Simulation summary

SrCa2Ag2Ge2 [R-3m] | r2SCAN | per-atom electron population of the occupied Ag(4d) states 9.8 | occupied Ag 4d band centre relative to E_F -5.08 eV | per-atom electron population of the occupied Ge(4s) states 1.7 | occupied Ge 4s band centre relative to E_F -8.34 eV | per-atom electron population of the occupied Ge(4p) states 4.1 | occupied Ge 4p band centre relative to E_F -1.85 eV
TaMnCoRu [F-43m] | r2SCAN | per-atom electron population of the occupied Ta(5d) states 3.9 | occupied Ta 5d band centre relative to E_F -3.17 eV | per-atom electron population of the occupied Mn(3d) states 5.6 | occupied Mn 3d band centre relative to E_F -2.84 eV | per-atom electron population of the occupied Co(3d) states 7.8 | occupied Co 3d band centre relative to E_F -2.39 eV
La3C2Br3 [C2221] | r2SCAN+rVV10 | per-atom electron population of the occupied Br(4p) states 5.3 | occupied Br 4p band centre relative to E_F -5.36 eV
Zr4PtAu3 [Cm] | r2SCAN | per-atom electron population of the occupied Zr(4d) states 3.0 | occupied Zr 4d band centre relative to E_F -2.43 eV | per-atom electron population of the occupied Pt(5d) states 8.8 | occupied Pt 5d band centre relative to E_F -4.05 eV | per-atom electron population of the occupied Au(5d) states 9.4 | occupied Au 5d band centre relative to E_F -5.66 eV
Y2FeSn2 [C2/m] | r2SCAN | per-atom electron population of the occupied Sn(5p) states 3.1 | occupied Sn 5p band centre relative to E_F -2.63 eV
Fe2NiRh9 [P4/mmm] | r2SCAN | per-atom electron population of the occupied Fe(3d) states 6.4 | occupied Fe 3d band centre relative to E_F -3.61 eV | per-atom electron population of the occupied Ni(3d) states 8.7 | occupied Ni 3d band centre relative to E_F -2.22 eV | per-atom electron population of the occupied Rh(4d) states 8.2 | occupied Rh 4d band centre relative to E_F -2.90 eV
MgRh3Sn2 [Cmmm] | r2SCAN | per-atom electron population of the occupied Rh(4d) states 8.6 | occupied Rh 4d band centre relative to E_F -2.77 eV | per-atom electron population of the occupied Sn(5s) states 1.3 | occupied Sn 5s band centre relative to E_F -8.88 eV | per-atom electron population of the occupied Sn(5p) states 2.7 | occupied Sn 5p band centre relative to E_F -4.50 eV
Heusler LiAg2Sn | r2SCAN | per-atom electron population of the occupied Ag(4d) states 9.8 | occupied Ag 4d band centre relative to E_F -5.22 eV | per-atom electron population of the occupied Sn(5s) states 1.6 | occupied Sn 5s band centre relative to E_F -7.74 eV | per-atom electron population of the occupied Sn(5p) states 3.5 | occupied Sn 5p band centre relative to E_F -2.97 eV
Ba4Au3Bi [I4/mmm] | r2SCAN | per-atom electron population of the occupied Ba(5p) states 6.0 | occupied Ba 5p band centre relative to E_F -14.40 eV | per-atom electron population of the occupied Au(5d) states 9.9 | occupied Au 5d band centre relative to E_F -4.40 eV | per-atom electron population of the occupied Bi(6s) states 1.8 | occupied Bi 6s band centre relative to E_F -10.42 eV
Pb4La2O7 [P-1] | r2SCAN+rVV10 | per-atom electron population of the occupied Pb(6s) states 1.6 | mean energy of the filled lead 6s states measured from the valence band edge -5.83 eV | per-atom electron population of the occupied Pb(6p) states 1.2 | mean energy of the filled lead 6p states measured from the valence band edge -2.36 eV | per-atom electron population of the occupied La(5d) states 1.1 | mean energy of the filled lanthanum 5d states measured from the valence band edge -2.30 eV
VPt12In3 [P4/mmm] | r2SCAN | per-atom electron population of the occupied V(3d) states 3.7 | occupied V 3d band centre relative to E_F -2.30 eV | per-atom electron population of the occupied Pt(5d) states 9.0 | occupied Pt 5d band centre relative to E_F -3.33 eV | per-atom electron population of the occupied In(5s) states 1.2 | occupied In 5s band centre relative to E_F -6.37 eV
SrCoO3 (strontium cobaltite) [R-3m] | r2SCAN+U | per-atom electron population of the occupied Co(3d) states 6.8 | occupied Co 3d band centre relative to E_F -4.99 eV | per-atom electron population of the occupied O(2p) states 5.1 | occupied O 2p band centre relative to E_F -2.52 eV
LaMn5Ge3 [Cmcm] | r2SCAN | per-atom electron population of the occupied Ge(4s) states 1.5 | occupied Ge 4s band centre relative to E_F -9.25 eV | per-atom electron population of the occupied Ge(4p) states 3.5 | occupied Ge 4p band centre relative to E_F -3.17 eV
C8H8N2O4S2 [P-1] | r2SCAN+rVV10 | per-atom electron population of the occupied C(2p) states 2.9 | mean energy of the filled carbon 2p states measured from the valence band edge -4.02 eV | per-atom electron population of the occupied H(1s) states 0.6 | mean energy of the filled hydrogen 1s states measured from the valence band edge -4.96 eV | per-atom electron population of the occupied O(2p) states 4.8 | mean energy of the filled oxygen 2p states measured from the valence band edge -2.91 eV
Y4RhPd3 [Pmm2] | r2SCAN | per-atom electron population of the occupied Y(4d) states 1.9 | occupied Y 4d band centre relative to E_F -2.26 eV | per-atom electron population of the occupied Rh(4d) states 8.5 | occupied Rh 4d band centre relative to E_F -2.21 eV | per-atom electron population of the occupied Pd(4d) states 9.3 | occupied Pd 4d band centre relative to E_F -3.45 eV
CaSb2O4 [P42/mbc] | r2SCAN | per-atom electron population of the occupied Sb(5s) states 1.5 | mean energy of the filled antimony 5s states measured from the valence band edge -6.05 eV | per-atom electron population of the occupied Sb(5p) states 1.6 | mean energy of the filled antimony 5p states measured from the valence band edge -3.22 eV | per-atom electron population of the occupied O(2p) states 5.1 | mean energy of the filled oxygen 2p states measured from the valence band edge -2.65 eV
AgPSe2 [P212121] | r2SCAN+rVV10 | per-atom electron population of the occupied Ag(4d) states 9.9 | mean energy of the filled silver 4d states measured from the valence band edge -3.52 eV | per-atom electron population of the occupied P(3p) states 3.0 | per-atom electron population of the occupied Se(4p) states 4.4 | mean energy of the filled selenium 4p states measured from the valence band edge -3.29 eV
YVFe10Co [Imm2] | r2SCAN | per-atom electron population of the occupied Co(3d) states 7.8 | occupied Co 3d band centre relative to E_F -2.50 eV
TaSe3 (tantalum triselenide) [P21/m] | r2SCAN+rVV10 | per-atom electron population of the occupied Ta(5d) states 3.8 | per-atom electron population of the occupied Se(4p) states 4.3 | occupied Se 4p band centre relative to E_F -4.13 eV
SrAg2TiS4 [I222] | r2SCAN | per-atom electron population of the occupied Ag(4d) states 9.8 | mean energy of the filled silver 4d states measured from the valence band edge -4.60 eV | per-atom electron population of the occupied Ti(3d) states 2.6 | mean energy of the filled titanium 3d states measured from the valence band edge -3.72 eV | per-atom electron population of the occupied S(3p) states 4.9 | mean energy of the filled sulfur 3p states measured from the valence band edge -3.79 eV
Ce2InGe2 [P4/mbm] | r2SCAN | per-atom electron population of the occupied Ce(5d) states 2.2 | occupied Ce 5d band centre relative to E_F -2.31 eV | per-atom electron population of the occupied Ce(4f) states 1.1 | occupied Ce 4f band centre relative to E_F -0.51 eV | per-atom electron population of the occupied In(5s) states 1.2 | occupied In 5s band centre relative to E_F -5.49 eV
MnAl2I2Br6 [C2/m] | r2SCAN+U+rVV10 | per-atom electron population of the occupied Mn(3d) states 5.2 | mean energy of the filled manganese 3d states measured from the valence band edge -3.58 eV | per-atom electron population of the occupied Al(3p) states 1.6 | per-atom electron population of the occupied I(5p) states 5.3 | mean energy of the filled iodine 5p states measured from the valence band edge -0.76 eV | per-atom electron population of the occupied Br(4p) states 5.4
PuCuIn5 [P4/mmm] | r2SCAN | per-atom electron population of the occupied In(5s) states 1.1 | occupied In 5s band centre relative to E_F -5.64 eV | per-atom electron population of the occupied In(5p) states 1.9 | occupied In 5p band centre relative to E_F -3.26 eV
CaCo2SiC [Cmcm] | r2SCAN | per-atom electron population of the occupied Co(3d) states 7.9 | occupied Co 3d band centre relative to E_F -2.16 eV | per-atom electron population of the occupied Si(3p) states 3.2 | occupied Si 3p band centre relative to E_F -3.37 eV | per-atom electron population of the occupied C(2p) states 3.3 | occupied C 2p band centre relative to E_F -3.84 eV